Calculated properties

Within r2SCAN+rVV10, a gain peak (mostly the N-H stretch of weakly hydrogen-bonded NH bonded to three Al; the higher in wavenumber of 2 such) in the infrared difference spectrum (after less before, reacting groups only, field normal to the surface, 20 cm-1 line width) of the step O-H* + MoO2Cl2 → O-MoO2Cl* + HCl on AlN(10-10) with 1 ML OH atop surface Al and 1 ML H atop surface N (one per site) (A_cell = 0.9 nm²) (remark: not checked against measurements; the product may have lower forms) is found to have an increase in infrared intensity per cell (equivalent single line of the same height) of 36 km/mol.
Within r2SCAN+rVV10, a gain peak (mostly the N-H stretch of hydrogen-bonded NH bonded to Ga and Hf) in the infrared difference spectrum (after less before, reacting groups only, field normal to the surface, 20 cm-1 line width) of the step N-H* + HfCl4 → N-HfCl3* + HCl on GaN(10-10) with 1 ML NH2 atop surface Ga and 1 ML H atop surface N (one per site) (A_cell = 1.0 nm²) (remark: not checked against measurements; the product may have lower forms) is found to have an increase in infrared intensity per cell (equivalent single line of the same height) of 10 km/mol.
A gain peak (mostly the O-H stretch of hydrogen-bonded OH bonded to Si) in the infrared difference spectrum (after less before, reacting groups only, field normal to the surface, 20 cm-1 line width) of the step O-Ru(C5H5)* + H2O + H2O → O-Ru(OH)* + CpH + H2O (earlier: RuCp2 binds at O-H and loses Cp as CpH) on alpha-cristobalite SiO2 (101) surface carrying 4.9 × 10¹⁴ single silanols/cm² (A_cell = 1.6 nm²) was studied in r2SCAN+rVV10 (remark: not checked against measurements; the product may have lower forms), where its increase in infrared intensity per cell (equivalent single line of the same height) equals 130 km/mol.
A gain peak (mostly the symmetric C-H stretch of CH3 bonded to N) in the infrared difference spectrum (after less before, reacting groups only, field normal to the surface, 20 cm-1 line width) of the step Hf(NMe2)4 → Hf(NMe2)3* + NMe2* on clean (0001) surface of ruthenium (A_cell = 1.0 nm²) was studied in r2SCAN+rVV10 (remark: not checked against measurements; the product may have lower forms), where its increase in infrared intensity per cell (equivalent single line of the same height) equals 55 km/mol.
A gain peak (mostly the bend of OH bonded to Si) in the infrared difference spectrum (after less before, reacting groups only, field normal to the surface, 20 cm-1 line width) of the step O-H* + Hf(NMe2)4 → O-Hf(NMe2)3* + HNMe2 on OH-terminated 4H-SiC(0001) (one OH per surface Si atom) (A_cell = 1.0 nm²) was studied in r2SCAN+rVV10 (remark: not checked against measurements; an idealized termination; the product may have lower forms), where its increase in infrared intensity per cell (equivalent single line of the same height) equals 51 km/mol.
Within r2SCAN+rVV10, a gain peak (mostly the rock of CH3 bonded to C) in the infrared difference spectrum (after less before, reacting groups only, field normal to the surface, 20 cm-1 line width) of the step O-AlMe(OiPr)* + H2O → O-Al(OH)(OiPr)* + CH4 (earlier: AlMe2(OiPr) monomer binds at O-H and loses Me as CH4) on amorphous InGaZnO4 slab bearing 6.9 OH per square nanometer of surface (A_cell = 1.2 nm²) (remark: not checked against measurements; one small patch, and a learned potential made the glass; the product may have lower forms) is found to have an increase in infrared intensity per cell (equivalent single line of the same height) of 6.2 km/mol.
A gain peak (mostly the N-H stretch of weakly hydrogen-bonded NH2 bonded to Si) in the infrared difference spectrum (after less before, reacting groups only, field normal to the surface, 20 cm-1 line width) of the step N-H* + HfI4 → N-HfI3* + HI on β-Si3N4(0001) with 6.0 NH2/nm² and 6.0 NH/nm² (A_cell = 1.5 nm²) was studied in r2SCAN+rVV10 (remark: not checked against measurements; the product may have lower forms), where its increase in infrared intensity per cell (equivalent single line of the same height) equals 29 km/mol.
Within r2SCAN+rVV10, a gain peak (mostly the O-H stretch of weakly hydrogen-bonded OH bonded to three La) in the infrared difference spectrum (after less before, reacting groups only, field normal to the surface, 20 cm-1 line width) of the step O-H* + SiMe3(NMe2) → O-SiMe3* + HNMe2 on La2O3(0001) (hexagonal, hydroxylated, 10.0 OH/nm²) (A_cell = 1.2 nm²) (remark: not checked against measurements; one of several forms of this termination; the product may have lower forms) is found to have an increase in infrared intensity per cell (equivalent single line of the same height) of 26 km/mol.
Within r2SCAN+rVV10, a gain peak (mostly the scissor of BH2 bonded to Si and Sn) in the infrared difference spectrum (after less before, reacting groups only, field normal to the surface, 20 cm-1 line width) of the step BH3(g) → BH2* + H* (at the two atoms of one dimer (bare Si and bare Sn)) on clean, 2×1-reconstructed (001) face of silicon (A_cell = 2.4 nm²) (remark: not checked against measurements; the product may have lower forms) is found to have an increase in infrared intensity per cell (equivalent single line of the same height) of 10 km/mol.
A gain peak (mostly the antisymmetric C-H stretch of CH3 bonded to N) in the infrared difference spectrum (after less before, reacting groups only, field normal to the surface, 20 cm-1 line width) of the step SiMe3(NMe2) → SiMe3* + NMe2* on clean InAs(110) slab (A_cell = 1.6 nm²) was studied in r2SCAN+rVV10 (remark: not checked against measurements; the product may have lower forms), where its increase in infrared intensity per cell (equivalent single line of the same height) equals 6.1 km/mol.
A gain peak (mostly the symmetric C-H stretch of CH3 bonded to Si; the higher in wavenumber of 2 such) in the infrared difference spectrum (after less before, reacting groups only, field normal to the surface, 20 cm-1 line width) of the step SiMe3Cl → SiMe3* + Cl* on bare (-111) surface of monoclinic HfO2 (A_cell = 1.3 nm²) was studied in r2SCAN+rVV10 (remark: not checked against measurements; the product may have lower forms), where its increase in infrared intensity per cell (equivalent single line of the same height) equals 1.8 km/mol.
A gain peak (mostly the umbrella of CH3 bonded to C) in the infrared difference spectrum (after less before, reacting groups only, field normal to the surface, 20 cm-1 line width) of the step AlMe2(OiPr) → AlMe(OiPr)* + Me* on clean (110) surface of molybdenum (A_cell = 1.1 nm²) was studied in r2SCAN+rVV10 (remark: not checked against measurements; the product may have lower forms), where its increase in infrared intensity per cell (equivalent single line of the same height) equals 7.6 km/mol.
Within r2SCAN+rVV10, a gain peak (mostly the antisymmetric C-H stretch of CH3 bonded to C) in the infrared difference spectrum (after less before, reacting groups only, field normal to the surface, 20 cm-1 line width) of the step Ru(EtCp)2 → C14H17Ru* + H* (Ru(EtCp)2 dissociates at a C-H bond of an ethyl's CH3) on Ir(111) with 0.25 ML of O in fcc hollows, (2×2) (A_cell = 1.0 nm²) (remark: not checked against measurements; the product may have lower forms) is found to have an increase in infrared intensity per cell (equivalent single line of the same height) of 3.2 km/mol.